Simulation summary

r2SCAN+rVV10 run on amorphous phase of MgSiO₃, reaction Mg-O + H2O → Mg-OH + H-O of one molecule with one Mg-O bond, at one 1.91 Å bond picked for a low transition state, with the attacked Mg bonded to 5 O, and the leaving O to 1 Si and 2 Mg at angles of 88° and 170° to the bond, before the molecule comes (remark: a learned potential made the glass) finished: attacked-Mg Bader charge = 1.72 e, net Bader charge on the departing O = -1.64 e
r2SCAN+rVV10 run on amorphous MgAl2O4, reaction Mg-O + H2O → Mg-OH + H-O of one molecule with one Mg-O bond, at one 2.2 Å bond picked as typical, with the attacked Mg bonded to 5 O, and the leaving O to 2 Al and 2 Mg at angles of 90°, 95° and 106° to the bond, before the molecule comes (remark: a learned potential made the glass) finished: attacked-Mg Bader charge = 1.68 e, net Bader charge on the departing O = -1.67 e
r2SCAN+rVV10 run on amorphous CaMgSi2O6, reaction Mg-O + H2O → Mg-OH + H-O of one molecule with one Mg-O bond, at one 2.1 Å bond picked for a low transition state, with the attacked Mg bonded to 4 O, and the leaving O to 1 Si, 1 Mg and 2 Ca at angles of 92°, 97° and 110° to the bond, with the molecule beside it, before it reacts (remark: a learned potential made the glass; other bonds change too) finished: attacked-Mg Bader charge = 1.70 e, net Bader charge on the departing O = -1.56 e, partial charge (Bader) on the molecule's O = -1.41 e, net atomic charge of the transferred H from Bader analysis = 0.66 e